With r²SCAN, we obtain for a (110) film of AlN (about 11 Å thick, with Ga for the outermost Al) an electron affinity of 3.30 eV.

With rev-vdW-DF2, we obtain for a sheet of brucite MgH2O2 (3L) an electron affinity of 1.51 eV.

With r²SCAN, we obtain for Si3C(100) surface (space group Pmn21) (6.7 Å thick) an electron affinity of 4.63 eV.

Experiment gives HfO2 (phase not stated) an electron affinity of 2.5 eV. With PBEsol, we obtain for hafnium oxide(100) surface (space group Pca21) (7.8 Å thick) an electron affinity of 3.17 eV.

Calculations on the (11-20) surface of ZnGeN2 (space group R3m) (6.4 Å film) with vdW-DF2 yield an electron affinity of 5.23 eV.

Calculations on Ir-site In (In_Ir) in a sheet of IrCoCl6 (1 out of 4) with PBE yield an electron affinity of 5.45 eV.

With LDA, we obtain for a sheet of AlB3N4 an electron affinity of 1.71 eV.

In experiments on GaP (cubic, F-43m), the electron affinity is 4 eV. Calculations on 2H-gallium phosphide(11-20) surface (9.7 Å thick) with HSE06@PBE yield an electron affinity of 3.64 eV.

Calculations on Si2CGe(010) surface (space group Cm) (8.6 Å thick) with PBE yield an electron affinity of 4.78 eV.

With rev-vdW-DF2, we obtain for a sheet of SnGeSeTe (space group Pm) (2L) (remark: doubtful) an electron affinity of 4.89 eV.

With rVV10, we obtain for a sheet of gold(I) iodide (space group P42/ncm) (3L) an electron affinity of 3.59 eV.

Calculations on a sheet of Sn4SSe2Te (space group Pm) (2L) with RPBE (remark: doubtful) yield an electron affinity of 3.73 eV.

With LDA, we obtain for a sheet of InYSSe2 (space group R3m) (3L) (remark: doubtful) an electron affinity of 6.98 eV.

With r2SCAN+D3(BJ), we obtain for a sheet of ZrSn3Se8 (space group P-3m1) (1 layer) an electron affinity of 5.81 eV.

Calculations on Pt-site Bi (Bi_Pt) in a sheet of platinum ditelluride (1 out of 12) with HSE06 yield an electron affinity of 4.79 eV.

Calculations on the (11-20) surface of CuPt-ordered InGaAs2 (space group R3m) (6.2 Å film) with PBE+D3(BJ) yield an electron affinity of 4.56 eV.

Calculations on a sheet of Bi2Sb2SeTe5 with r2SCAN+rVV10 yield an electron affinity of 4.40 eV.

With PBE, we obtain for VTaO5(100) surface (space group Pmn21) (7.5 Å thick) an electron affinity of 4.83 eV.

Calculations on delafossite copper indium oxide(11-20) surface (space group R-3m) (10.1 Å thick) with PBE yield an electron affinity of 4.39 eV.

With LDA, we obtain for a sheet of Ge4SSeTe2 (space group Pm) (1 layer) (remark: doubtful) an electron affinity of 3.96 eV.

With PBE, we obtain for a sheet of Sb4SeTe5 an electron affinity of 4.41 eV.

Calculations on AlGaLi2O4(010) surface (space group C2/m) (5.8 Å thick) with PBE yield an electron affinity of 3.17 eV.

Calculations on the (100) surface of YSc2InN4 (space group I4/mmm) (11.6 Å film) with RPBE yield an electron affinity of 2.38 eV.

When BN (cubic, F-43m) is measured, the electron affinity is -0.3 eV. With HSE06@PBE, we obtain for a sheet of BN (space group P-6m2) (3 layers) an electron affinity of 0.87 eV.